(100)-oriented Ta2O5 surface in Pbam, top layer O, then Ta | DFT-r2SCAN | occupied surface-state level above the bulk VBM 0.12 eV | directionally averaged tensile surface stress -1.1 N/m
(012)-oriented HgGeS surface in Pmmn, top layer S, then Hg | r2SCAN+rVV10 | surface formation energy 0.32 J m-2
MnIr3Al4 in Pmmm, (011) surface, ending in half a plane of MnAl over IrAl | DFT-r2SCAN | averaged surface energy E_surf 2.13 J m-2 | mean direction-averaged surface stress (tensile positive) 1.3 N/m
MgMoTeO6 in P2_12_12, magnesium-on-tellurium antisite (Mg(Te)) | r2SCAN+rVV10 with HSE06 band edges (remark: further charges may be stable) | free-to-bound emission linewidth at 300 K (electron capture in charge state -1) 0.72 eV
pyrochlore La2Ir2O7, neutral vacancy on the lanthanum sublattice (V(La)), La-rich | DFT-r2SCAN | E_f (unrelaxed) 9.97 eV | ΔM_tot 0.6 Bohr magnetons
BN in P6_3/mmc | DFT-HSE06 | calculated Eg (monolayer) 5.65 eV
(101)-oriented Cu2FeSnS4 surface in I-42m, top layer half a plane of Sn, then S, from the bulk band edges | DFT-r2SCAN | ionization energy 5.32 eV
(10-1)-oriented monoclinic La2SiO5 surface, top layer O, then 2 O, from the bulk band edges | DFT-HSE06 | E_vac − E_CBM 0.67 eV
Na2Se3 in Pnma, vacancy on the selenium sublattice (V(Se)), site 4c at 0.25 0.25 0.84, in the growth that favours it most | r2SCAN with HSE06 band edges (remark: further charges may be stable) | formation energy ΔEf with the Fermi level at the center of the bandgap 0.69 eV
CsRb2CdH5 in I4/mcm, barium incorporated on the cesium sublattice (Ba(Cs)), in equilibrium with the phases into which the crystal would decompose | r2SCAN with HSE06 band edges | formation energy at the VBM for charge state +1 -1.59 eV | formation energy at the VBM for charge state 0 1.85 eV | formation energy at the VBM for charge state -1 6.02 eV
ScMg2Ag in F-43m, (111) surface, ending in Sc over Ag and, on the other side, ending in Mg over Mg and Ag | DFT-r2SCAN | averaged surface energy E_surf 1.25 J m-2 | mean direction-averaged surface stress (tensile positive) 1.2 N/m
(103)-oriented Sr3Cu2Sc2O5S2 surface in I4/mmm, top layer Sr, then CuO (out of CuScO2) and S and, on the other side, top layer ScO (out of CuScO2), then O | DFT-r2SCAN | averaged surface energy E_surf 0.88 J m-2 | occupied surface-state level above the bulk VBM 0.37 eV | bulk CBM minus lowest unoccupied surface-state energy 0.50 eV | mean direction-averaged surface stress (tensile positive) 1.5 N/m